Si: silicon with 1 B and 2 O added, and 2 Si removed, in charge state −1, structure 9dbece by PBEsol -> ΔE vs. initial structure -1.29 eV